{"compound": "HfVBr6", "space_group": "P-31m", "method": "PET-OMat-S+D3(BJ) (machine-learned potential)", "ΔHf [eV per atom]": -1.5}
{"compound": "SrZn5", "space_group": "F-43m", "method": "hybrid DFT (HSE06)", "remark": "doubtful: it includes the strain energy of another functional's geometry", "ΔHf [eV per atom]": 0.0}
{"compound": "monoclinic AuGaSSe", "space_group": "Cm, no. 8", "method": "r²SCAN+D3(BJ)", "remark": "doubtful: it includes the strain energy of another functional's geometry", "ΔHf [eV per atom]": -0.2}
{"compound": "trigonal PtS3TeV", "space_group": "P3m1, no. 156", "method": "r²SCAN-L", "remark": "doubtful: it includes the strain energy of another functional's geometry", "ΔHf [eV per atom]": -0.6}
{"compound": "tetragonal Nb-Rh-Al compound NbRhAl2", "space_group": "P4/mmm, no. 123", "method": "DFT (PBEsol)", "ΔHf [eV per atom]": -0.7}
{"compound": "Cu2In2STeSe2", "space_group": "C2", "method": "MS1", "ΔHf [eV per atom]": -0.4}
{"compound": "CuNb2Sb3", "space_group": "P-4m2", "method": "hybrid DFT (HSE06)", "remark": "doubtful: it includes the strain energy of another functional's geometry", "ΔHf [eV per atom]": -0.3}
{"compound": "trigonal Nb3Se2Te4", "space_group": "P3m1, no. 156", "method": "rVV10", "ΔHf [eV per atom]": -0.5}
{"compound": "cubic scandium cobalt boride ScCo3B", "space_group": "Pm-3m, no. 221", "method": "DFT (PBEsol)", "ΔHf [eV per atom]": -0.4}
{"compound": "monoclinic CsNbRb2Se3Te", "space_group": "Cm, no. 8", "method": "hybrid DFT (HSE06)", "ΔHf [eV per atom]": -1.2}
{"compound": "cubic Hf-Au-In compound HfAuIn", "space_group": "F-43m, no. 216", "method": "RPA@r²SCAN", "ΔHf [eV per atom]": -0.4}
{"compound": "Zr4TiZn", "space_group": "P4/mmm", "method": "optB88-vdW", "ΔHf [eV per atom]": -0.1}
{"compound": "monoclinic ordered CuAl0.5Ga0.5Cl4", "space_group": "C2, no. 5", "method": "DFT (PBEsol)", "ΔHf [eV per atom]": -1.1}
{"compound": "SrCaNCl", "space_group": "P-3m1", "method": "PET-OMat-S (machine-learned potential)", "ΔHf [eV per atom]": -1.6}
{"compound": "tetragonal sodium tantalum arsenide NaTaAs2", "space_group": "I-42d, no. 122", "method": "DFT (r2SCAN)", "ΔHf [eV per atom]": -0.2}
{"compound": "triclinic ordered AgZnAl0.5Ga0.5S3", "space_group": "P1, no. 1", "method": "DFT (PBEsol)", "ΔHf [eV per atom]": -0.7}
{"compound": "cubic Sc-Zn-Co-Ga compound ScZnCoGa", "space_group": "F-43m, no. 216", "method": "WC", "ΔHf [eV per atom]": -0.3}
{"compound": "orthorhombic Al2BiO8Sb", "space_group": "Cmmm, no. 65", "method": "r²SCAN+rVV10", "ΔHf [eV per atom]": -2.2}
{"compound": "rhombohedral ordered Sn0.4Si0.4Ge0.2", "space_group": "R3m, no. 160", "method": "DFT (PBEsol)", "ΔHf [eV per atom]": 0.1}
{"compound": "monoclinic barium radium palladium oxide BaRa3Pd2O6", "space_group": "C2, no. 5", "method": "hybrid DFT (HSE06)", "ΔHf [eV per atom]": -1.9}
{"compound": "Al3BN3Sb", "space_group": "P3m1", "method": "hybrid DFT (HSE06)", "ΔHf [eV per atom]": -0.6}
{"compound": "hexagonal Mg-Cu-In compound MgCu6In", "space_group": "P-6m2, no. 187", "method": "hybrid DFT (HSE06)", "ΔHf [eV per atom]": -0.1}
{"compound": "orthorhombic cadmium manganese telluride CdMnTe2", "space_group": "Pmm2, no. 25", "method": "DFT-LDA", "remark": "not the ground state; doubtful: it includes the strain energy of another functional's geometry", "ΔHf [eV per atom]": 0.1}
{"compound": "trigonal Bi2O2S", "space_group": "P-3m1, no. 164", "method": "WC", "remark": "doubtful: it includes the strain energy of another functional's geometry", "ΔHf [eV per atom]": -1.0}
{"compound": "trigonal S2SeTe3Zn6", "space_group": "P3m1, no. 156", "method": "r²SCAN+D3(BJ)", "ΔHf [eV per atom]": -0.7}
{"compound": "ScRhPdCd", "space_group": "F-43m", "method": "RPA@r²SCAN", "ΔHf [eV per atom]": -0.7}
{"compound": "tetragonal cesium potassium gold chloride Cs2K2AuCl3", "space_group": "P4/mmm, no. 123", "method": "hybrid DFT (HSE06)", "ΔHf [eV per atom]": -1.6}
{"compound": "monoclinic silver manganese indium oxide Ag2MnInO4", "space_group": "C2/m, no. 12", "method": "DFT-LDA", "remark": "doubtful: it includes the strain energy of another functional's geometry", "ΔHf [eV per atom]": -1.3}
{"compound": "orthorhombic ordered Mg0.5Hg0.5S", "space_group": "Pmn2_1, no. 31", "method": "hybrid DFT (HSE06)", "ΔHf [eV per atom]": -0.9}
{"compound": "tetragonal scandium tantalum oxide ScTaO4", "space_group": "I-4m2, no. 119", "method": "SevenNet-l3i5 (machine-learned potential)", "ΔHf [eV per atom]": -3.2}
{"compound": "orthorhombic hafnium sulfide HfS2", "space_group": "Pbcn, no. 60", "method": "WC", "remark": "doubtful: it includes the strain energy of another functional's geometry", "ΔHf [eV per atom]": -1.5}
{"compound": "orthorhombic ordered Hg0.25Zn0.75S0.25Te0.75", "space_group": "Amm2, no. 38", "method": "vdW-DF2", "ΔHf [eV per atom]": -0.4}